With PW91, we obtain for Mo3Ta (P4/mmm) a calculated bandgap energy of 0.00 eV.